DFT results

crystal  space group  theory  modulus of rigidity [GPa]  E-modulus [GPa]  expt.
CrRh3  P-6m2  DFT-r2SCAN  109  282  -
Nb8AlC4  C2/m  DFT-r2SCAN  86  227  -
Mo3Re2C  P4132  DFT-r2SCAN  47  136  -
tetragonal Bi₂O₂Se  I4/mmm, No. 139  DFT-r2SCAN  27  74  Young's modulus 59.9 GPa
double perovskite Ca₂InTaO₆  -  DFT-PBEsol  80  205  -
hexagonal GaTi₃N₂  P6₃/mmc, No. 194  DFT-r2SCAN  128  315  -
Sc3BO6  Cmc21  DFT-r2SCAN  85  220  -
tetradymite-type Bi₂Te₂Se  R-3m, No. 166  r2SCAN+rVV10  18  46  -
tetragonal Ga₂BiSb  I-42d, No. 122  r2SCAN+rVV10  30  75  -
monoclinic In₂F₃  P2₁/c, No. 14  r2SCAN+rVV10  6  16  -
Sm2Pt2O7  Fd-3m  DFT-r2SCAN  94  246  -
rock-salt CeS  -  DFT-r2SCAN  45  112  -
tetragonal Hf₂PdH₂  I4/mmm, No. 139  DFT-r2SCAN  35  97  -
Sc2PtGe  P21/m  DFT-r2SCAN  56  144  -
orthorhombic Ti₂ZnN  Cmcm, No. 63  DFT-r2SCAN  111  272  -
tetragonal ordered CuGa₀.₅Al₀.₅Se₂  I-4, No. 82  DFT-r2SCAN  32  83  -
Cd3O(OH)4  P-3m1  r2SCAN+D4  21  57  -
tetragonal ordered Hf₀.₅Zr₀.₅TiP  I4mm, No. 107  DFT-r2SCAN  94  236  -
B1 InN  -  DFT-r2SCAN  110  275  -
orthorhombic Na₂UTeO₇  Ama2, No. 40  DFT-r2SCAN  49  123  -
triclinic Bi₄O₇  P-1, No. 2  DFT-r2SCAN  41  105  -
orthorhombic PaZr  Pmmn, No. 59  DFT-r2SCAN  45  117  -
orthorhombic Pd₅In₃  Pbam, No. 55  DFT-r2SCAN  35  96  -
Mg2CdO3  P-3m1  DFT-r2SCAN  90  227  -
tetragonal KSi  I4₁/acd, No. 142  DFT-r2SCAN  12  29  -
orthorhombic Mg₅Tl₃  Cmmm, No. 65  DFT-r2SCAN  15  41  -
MgTe  F-43m  r2SCAN+rVV10  13  35  -
Sc3ReO  C2/m  DFT-r2SCAN  75  188  -
rhombohedral Hf₅Al₂C₃  R-3m, No. 166  DFT-PBEsol  120  286  -
zinc-blende MnS  -  r2SCAN+rVV10  17  47  -
SrGaAsO  P63mc  DFT-r2SCAN  38  96  -
tetragonal ZrNbN  P4/nmm, No. 129  DFT-r2SCAN  105  271  -